## RbSbCl6 (space group R-3)
GGA-PBE results
net spin moment: 0.00 μ_B/atom

## LiMoF4 (space group P21/c)
r2SCAN+U results
density ρ: 4.12 g/cm3